DFT results

When beta-Cr2N (P-31m) is calculated with vdW-DF-cx, the D(E) averaged from about 0.2 eV below to about 0.2 eV above E_F is 1.024 states/eV per atom.
We ran HSE06 on In2AgAu3Sn3 (P3m1) (+2.25% shear strain between [11-20] and [0001]) (remark: doubtful) and found that its D(E) averaged from about 0.2 eV below to about 0.2 eV above E_F is 0.262 states/eV per atom.
When tetragonal BaAg2As2 (I4/mmm) (under uniaxial strain of +0.8% in the [001] direction) is calculated with PBEsol, the D(E) averaged from about 0.2 eV below to about 0.2 eV above E_F is 0.403 states/eV per atom, the energy relative to the unstrained structure is 0.175 meV/atom and the tension-positive uniaxial stress is 0.361 GPa.
We ran PBEsol on orthorhombic MgLa2Co2 (Cmmm) and found that its enthalpy of formation is -0.06 eV/atom.
When trigonal RbMgBiCl6 (P312) (pressure: 3 GPa) is calculated with PBEsol, the onset energy of strong light absorption (abs. coeff. 10/μm) is 4.020 eV, the reflectance at 589 nm is 12.49 %, the index of refraction at 589 nm is 2.093, the imaginary refractive index (589 nm) is 0.000, the index of refraction at 193 nm is 1.418 and the imaginary refractive index (193 nm) is 0.744.
We ran PET-OMat-S (machine-learned potential) on cubic Sc3BiN (Pm-3m) and found that its G_VRH is 36.15 GPa, its Young's modulus E in the Hill approximation is 95.89 GPa, its elastic stiffness constant C11 is 134.2 GPa, its elastic stiffness constant C12 is 70.88 GPa, its elastic stiffness constant C44 is 39.47 GPa and its Hill-averaged Poisson ratio is 0.326.
When trigonal Mn2Co3Zn (P-3m1) is calculated with PBEsol, the net magnetic moment μ is 1.20 μ_B/atom.
We ran PBEsol on tetragonal TiPt2Al5 (I4/mmm) (under uniaxial strain of +2.4% in the [100] direction) and found that its D(E) averaged from about 0.2 eV below to about 0.2 eV above E_F is 0.310 states/eV per atom, its energy relative to the unstrained structure is 4.627 meV/atom and its tension-positive uniaxial stress is 4.059 GPa.
We ran PBEsol on hexagonal TiFe6Ge4Si2 (P6/mmm) (uniaxial ε_[1-100] = +3%, ε_⊥ = 0) (remark: doubtful) and found that its average distance from each atom to its closest neighbor is 2.426 Å, its shortest center-to-vertex distance in the Si coordination polyhedron is 2.362 Å and its largest Si–ligand distance in the first coordination shell is 2.376 Å.
When rhombohedral BaSrSbCl (R3m) is calculated with PBEsol+D3(BJ), the direction-averaged hole mass m_h (harmonic mean) is 0.475 m0.
When tetragonal MgCo4Ga3 (P4/mmm) is calculated with rVV10, the elastic stiffness constant C33 is 232.7 GPa, the elastic stiffness constant C44 is 105.9 GPa, the Hill-averaged Poisson ratio is 0.261, the isotropic aggregate V_P is 5.832 km s⁻¹, the transverse wave speed c_T in a polycrystalline solid is 3.317 km s⁻¹ and the Debye temperature Θ_D from the average sound velocity is 474.3 K.
When rhombohedral LaInS2 (R-3m) (pressure: 1.5 GPa) is calculated with r2SCAN, the conduction-band effective mass is 1.28 m0.
When A15 V3Pd ([001], [110] shear strain component = +3.38%) is calculated with BEEF-vdW, the D(E) averaged from about 0.2 eV below to about 0.2 eV above E_F is 1.629 states/eV per atom.
When V2MoZrN4 (P-6m2) is calculated with r2SCAN+rVV10, the enthalpy of formation is -1.11 eV/atom.
When rhombohedral KZnCdBO3Cl2 (R3) (pressure: 0.5 GPa) is calculated with PBEsol0, the calculated E_g (direct) is 5.997 eV.
When trigonal SnW2S8 (P-3m1) is calculated with LDA, the D(E) averaged from about 0.4 eV below to about 0.4 eV above E_F is 0.544 states/eV per atom.